Calculated properties

Crystal; Space group; System; Functional; Remark; Result
amorphous Ta2O5 surface with an OH density of 4.7 nm⁻²; -; reaction Mo(cht)(CO)3 → Mo(cht)(CO)2* + CO (Mo(cht)(CO)3 = tricarbonyl(cycloheptatriene)molybdenum), A = 1.27 nm² per cell; HSE06-D3(BJ)//r2SCAN+rVV10; "not checked against measurements; one patch of a glass that a learned potential made; other bonds change too; the slab has a lower form"; "ΔE, separated reactants → adsorbed products -0.64 eV; ΔEr for non-interacting reactants going to non-interacting products -0.14 eV; desorption energy of the gaseous by-product 0.50 eV"
Σ5 (001) twist grain boundary in bcc Mo; -; -; DFT (r2SCAN); this method missed its lab check; "grain boundary energy per unit area 2.285 J/m^2; area-normalized excess volume 0.18 Å"
amorphous In-Ga-Zn-O (In:Ga:Zn = 1:3:2); -; "Zn atom (bonded to 4 O; 3.48 Å from the defect) at an O vacancy (charge 0; the missing O was bonded to 3 In and 1 Ga; nearest metals Ga at 1.7 Å, In at 2.2 Å, In at 2.5 Å, In at 2.6 Å and Zn at 3.1 Å)"; DFT (r2SCAN); "such values missed their lab check; a learned potential made the glass"; "C_Q (e²qQ/h) of ⁶⁷Zn 27.6 MHz; asymmetry parameter η of the electric field gradient tensor 0.61"
Pca2₁ Hf0.5Zr0.5O2 with 6.25% La on cation sites, compensated by vacancies on 1.56% of O sites; -; (111)-oriented film at +3% biaxial strain, single Hf15Zr15La2O63 special quasirandom structure; DFT (r2SCAN); not checked against measurements; "a 5.350 Å; lattice parameter b 5.172 Å; unit-cell parameter c 5.162 Å"
amorphous In-Ga-Zn-O (In:Ga:Zn = 2:3:1); -; "H atom (neighbours Ga at 1.61 Å (which has 4 O), Zn at 1.74 Å (3 O); nearest O at 2.45 and 2.54 Å) at interstitial H (charge -1; as H on metal; nearest metals Ga at 1.6 Å, Zn at 1.7 Å, Ga at 2.5 Å, Ga at 3.0 Å and In at 3.0 Å)"; HSE06 on r2SCAN geometries; "such values missed their lab check, which had only other elements; a learned potential made the glass; usually not the lowest form at this charge; includes a lasting rearrangement of the glass"; "²H C_Q 0.092 MHz; asymmetry parameter η of the electric field gradient tensor 0.07"
crystalline InGaZnO4 (R3m) containing 7.7×10²⁰ cm⁻³ of substitutional Sc on 6.25% of the In positions; -; non-SOC calculation, crystal with distinct Ga and Zn layers, ordered array of charge-neutral dopants, undoped lattice constants from r2SCAN; DFT (r2SCAN); not checked against measurements; "ratio of doped to pristine conduction band velocity where EF would lie with one electron per dopant, corrected for the array's zone folding 1; unfolded CB spectral weight at EF assuming 1 e⁻ per dopant 98 %; contribution of scandium orbitals to the conduction band at the hypothetical Fermi surface for one electron per dopant 0.4 %; projected weight of the undoped conduction band on the atom to be replaced, at the level one electron per dopant would reach 1.8 %"
atomic Cl adsorbed on Al-terminated θ-CuAl2(001) precovered with 3.4 CH3CH(CH2)CH3 per nm²; -; in-plane cell area 1.46 nm²; optB88-vdW//rev-vdW-DF2; "the same calculation in rev-vdW-DF2 missed its lab check on clean surfaces; the surface itself rearranges"; "binding energy to the surface (negative if bound) -3.94 eV; change in adsorption energy relative to the clean surface (positive = weaker binding) -0.01 eV"
gaseous SiO(OH)2; -; name: dihydroxooxosilicon; binary-encounter-Bethe (BEB) theory on Hartree-Fock orbitals with an ωB97M-V threshold; not checked against measurements; "total electron impact ionisation cross-section at 12 eV 0.148 Å²; total electron impact ionisation cross-section at 15 eV 0.634 Å²; total electron impact ionisation cross-section at 20 eV 1.88 Å²; total electron impact ionisation cross-section at 30 eV 4.18 Å²; total electron impact ionisation cross-section at 50 eV 6.42 Å²; total electron impact ionisation cross-section at 70 eV 7.20 Å²"
bare W(110); -; "surface W atom (bonded to 10 W, and to 2 C of the adsorbate; 0.1 Å above the adsorbate-free surface's top heavy atom) beside intact adsorbed hexafluoroacetylacetone (enol), coverage 0.88 per nm²"; PBEsol ΔSCF on r2SCAN+rVV10 geometries; its lab check passed, but had no case like this; "EB(W 4f7/2) (EF = 0, calibrated to one experimental line) 31.30 eV; W 4f7/2 core-level shift with respect to the substrate line -0.09 eV"
the gas-phase dissociative electron attachment e⁻ + BCl2(Me-amd) → BCl2⁻ + Me-amd; -; Me-amd: N,N'-dimethylacetamidinato; r2SCAN-D4//ωB97X-D3(BJ); not checked against measurements; 0 K thermochemical limit for the reaction 3.84 eV
O-deficient, Zn-doped monoclinic ZrO2 (P21/c), 6.25% of cation sites holding Zn and 3.12% of O sites empty for charge neutrality; -; fully relaxed, single Zr30Zn2O62 SQS; r2SCAN+rVV10; not checked against measurements; energy referenced to the polar Pca21 structure -36.3 meV per formula unit
β-Si3N4(0001) with 6.0 NH2 and 6.0 NH per nm²; -; "reaction N-SiH(NMe2)2* + NH2 → N-Si(NMe2)2* + NH3 (hydrogen abstraction by a radical; following N-H* + SiH(NMe2)3 → N-SiH(NMe2)2* + HNMe2; the grafted Si is bonded to one NH of the surface), 1.50 nm² cell"; HSE06-D3(BJ)//r2SCAN+rVV10; -; "computed E_gap (thin slab, incl. surface states, before reaction) 4.17 eV; pre-reaction HOMO level of the slab relative to E_vac -5.00 eV; lowest unoccupied energy level of the starting slab with respect to vacuum -0.83 eV; computed gap between the highest occupied and lowest unoccupied levels of the reacted thin slab (surface states included, any gaseous product removed) 2.71 eV; highest occupied level of the slab relative to the vacuum level after the reaction and removal of any gaseous product -4.30 eV; lowest unoccupied eigenvalue of the final-state slab (E_vac = 0, any gas-phase product removed) -1.59 eV"
gas-phase dissociation Nb(NMe2) → Nb + NMe2; -; -; r2SCAN-D4//ωB97X-D3(BJ); not checked against measurements; bond dissociation energy at 0 K 3.34 eV
SiH4 precursor or reactant on an unpassivated monoclinic HfO2(001) surface; -; molecular adsorption, coverage 0.95 nm⁻²; RPA@PBEsol//r2SCAN+rVV10; "not checked against measurements; the surface is metastable, as it has a lower form; at best metastable, as a reacted form is lower in r2SCAN+rVV10; a bond of the surface opens"; ΔE_ads (negative means binding) -1.34 eV
Ni3Si; Pm-3m, No. 221; N bound to the Si vacancy, N coordination: 1 Si + 4 Ni; DFT (r2SCAN); rough, from a coarse k-mesh; defect relaxation volume 4.9 Å^3
low-density a-InGaZnO4 model with ρ = 4.75 g·cm⁻³; -; "O atom (bonded to 1 Ga and 2 Zn; 3.13 Å from the defect) at an O vacancy holding two H (charge 0; as two H on metals; the missing O was bonded to 1 In, 1 Ga and 1 Zn; nearest metals Ga at 2.0 Å, Zn at 2.2 Å, In at 2.2 Å, Ga at 3.0 Å and Zn at 3.7 Å)"; DFT (r2SCAN); "such values missed their lab check; a learned potential made the glass"; "nuclear quadrupole coupling constant C_Q of ¹⁷O 5.49 MHz; asymmetry parameter η of the electric field gradient tensor 0.15"
hydrolytic cleavage of the Si-C bond in aqueous Si(OSiH3)(OH)2-CH3 (a cluster representing a low-k OSG dielectric); -; associative pathway in pure water, 3 extra explicit H2O; DLPNO-CCSD(T)/CBS//B3LYP-D4 plus ωB97M-V/SMD solvation; "this method missed its lab check; a lower path may exist"; "overall free-energy barrier ΔG‡ (25 °C, largest climb from the reactants or any earlier minimum) 211.1 kJ mol⁻¹; log₁₀(k_TST/s⁻¹) per bond (pure H₂O, 25 °C) -24.2"
rutile (TiO2); -; Al_{Ti} center, charge 0, spin 1/2, about C1 symmetry, nucleus: Ti with 6 O at 1.84 to 2.17 Å, 2.17 Å from the atom with the most spin; hybrid DFT (HSE06); -; "⁴⁷Ti Fermi contact term a_iso 2.68 MHz; ⁴⁷Ti anisotropic hyperfine coupling b (A∥ = a + 2b) -0.16 MHz; CQ(⁴⁷Ti) -18.3 MHz; ηQ 0.60; integrated spin magnetization in the atom's Voronoi volume -0.018 electrons; Ns↑ − Ns↓ in the atom's PAW sphere -0.001 electrons"
ZnO (P63mc) with In on 2.78% of the Zn sites (1.2×10²¹ cm⁻³); -; periodic array of neutral dopants, at the undoped r2SCAN lattice, no spin-orbit coupling; HSE06 on r2SCAN geometries; not checked against measurements; "EF − EC (rigid-band approximation, undoped host at the same electron concentration) 1.175 eV; g(EF) of the undoped host in the rigid-band model at equal electron concentration 1.9e+21 per eV per cm³"
Ba-doped tetragonal (P42/nmc) HfO2 with Ba on 3.12% of cation sites and compensating vacancies on 1.56% of O sites; -; fully relaxed, single Hf31BaO63 SQS; r2SCAN+rVV10; "this method missed its lab check; the tetragonal cell is distorted, and is tetragonal only on average"; energy referenced to the polar Pca21 structure 56.7 meV per formula unit
adlayer of N(CH3)3 on Al-terminated γ-TiAl(110); -; in-plane cell area 1.37 nm²; r2SCAN+rVV10//rev-vdW-DF2; "not checked against measurements; the slab's lower magnetic state isn't used"; "mean adsorption energy per adsorbate at 0.7 per nm² (negative values mean binding) -1.15 eV; mean adsorption energy per adsorbate at 1.5 per nm² (negative values mean binding) -1.10 eV; mean adsorption energy per adsorbate at 2.2 per nm² (negative values mean binding) -0.98 eV; mean adsorption energy per adsorbate at 2.9 per nm² (negative values mean binding) -0.85 eV"
surface reaction ZnCl(ads) → Zn(ads) + Cl(ads) on Ni(111); -; -; RPBE//rev-vdW-DF2; -; forward activation barrier from the adsorbed reactant 0.56 eV
*SiHN(C(CH3)(NCH3))(CH3) → *Me-amd + *SiH over Rh(111); -; Me-amd: N,N'-dimethylacetamidinate; rev-vdW-DF2; -; "nitrogen-silicon distance in the activated complex (bond being broken) 2.35 Å; transition-state imaginary-mode wavenumber with immobile slab atoms, sign dropped 193 cm-1; net atomic Bader charges summed over the adsorbate in the transition state 0.63 e; zero-point energy correction to the forward activation energy -0.03 eV"
OH-terminated amorphous SiO2 (4.1 OH nm⁻²); -; "N atom (in C5H15N2Si; bonded to 2 C and Si) of the adsorbed product of the step O-H* + SiMe2(NMe2)2 → O-SiMe(NMe2)2* + CH4, coverage 0.69 × 10¹⁴ cm⁻²"; r2SCAN+rVV10; "one small patch, and a learned potential made the glass; the surface is metastable, as it has a lower form; the product may have lower forms"; "d_N-C 1.45 Å; d_N-Si 1.70 Å; height above the topmost non-hydrogen atom of the adsorbate-free surface -0.1 Å"
a Ga dangling bond (backed by two As and one O) near the interface of Al2O3 on Ga-terminated GaAs(001); -; 0.8 Å into the GaAs from interface 1, the upper cation-terminated (001) face of GaAs against Al2O3, total charge 0, reaction: Ga• + HF → Ga-F + H; DFT (r2SCAN); "one path at one site in one model; the released atom ends up bonded, not free; not checked against measurements"; "apparent activation energy relative to the separated neutral dangling bond and gas-phase HF -0.14 eV; ΔE_rxn (separated reactants → separated products) 0.04 eV"
non-crystalline Ga-Zn oxide of metal composition Ga:Zn = 1:1; -; "Ga atom (neighbours O at 1.83, 1.88 and 1.90 Å; H at 1.61 Å; nearest metal Zn at 2.86 Å; 1.61 Å from the defect) at an O vacancy holding one H (charge 0; as H on metal; the missing O was bonded to 2 Ga and 2 Zn; nearest metals Ga at 1.8 Å, Ga at 1.8 Å, Zn at 2.3 Å, Zn at 2.3 Å and Zn at 3.5 Å)"; HSE06 on r2SCAN geometries; "a learned potential made the glass; this form is never the stable one in HSE06"; "Ns↑ − Ns↓ in the atom's PAW sphere -0.001 electrons; p-orbital spin population in the atom's PAW sphere 0.008 electrons; d spin density integrated over the atom's PAW sphere 0.005 electrons"
the reaction Ni(CH3CH(CH2)NC(CH3)NCH(CH3)CH3)* → Ni* + CH3CH(CH2)NC(CH3)NCH(CH3)CH3* on Al/Ni-terminated NiAl(110); -; -; rev-vdW-DF2; this method puts whole depositions too far uphill; reaction energy with each species adsorbed separately 0.20 eV
gaseous tetrachlorooxomolybdenum (MoOCl4); -; Mo atom (bonded to O and 4 Cl), in the isolated-molecule limit; HSE06 ΔSCF on r2SCAN+rVV10 geometries; "its lab check passed, but lacked some of these elements; functionals disagree widely; less sure for a transition metal in a compound"; core-level Mo 3d5/2 binding-energy shift (relative to Mo bonded to 6 C in gaseous hexacarbonylmolybdenum) 5.94 eV
Cu; Fm-3m, No. 225; free-standing wire, 0.45 nm across and running along [100],, 5-atom repeat unit; PBEsol on rescaled r2SCAN geometries; -; DOS at EF 0.259 states/(eV atom)
the reaction Ta(CH3O)(NH)* → Ta(NH)* + CH3O* on N-terminated ε-TaN(10-11); -; -; rev-vdW-DF2; this method missed its lab check; forward activation barrier from the adsorbed reactant 0.97 eV
amorphous In-Ga-Zn-O (In:Ga:Zn = 5:1:3); -; "O atom (bonded to 3 In; 2.64 Å from the defect) at interstitial H (charge -1; as H on metal; nearest metals In at 1.8 Å, In at 2.1 Å, Zn at 2.3 Å, In at 3.2 Å and In at 3.3 Å)"; HSE06 on r2SCAN geometries; "such values missed their lab check; a learned potential made the glass; usually not the lowest form at this charge; includes a lasting rearrangement of the glass"; nuclear quadrupole coupling constant C_Q of ¹⁷O 4.73 MHz
Ruddlesden-Popper Sr4Ti3O10 with 2 Al for Ti and 1 O vacancy in 2 formula units; -; lowest arrangement found, stress-free, space group Amm2, the ideal Ruddlesden-Popper cell's axes a ≤ b; r2SCAN+rVV10; this method missed its lab check; "soft TO mode frequency for E ∥ a 166 cm-1; polar soft-mode frequency ωSM along b 166 cm-1; wavenumber of the soft transverse optical phonon polarised along c 179 cm-1; fraction of the a-axis ionic permittivity due to the soft mode 0.14; soft-mode dielectric strength normalised to the sum over all polar phonons (E ∥ b) 0.14; fraction of the c-axis ionic permittivity due to the soft mode 0.30"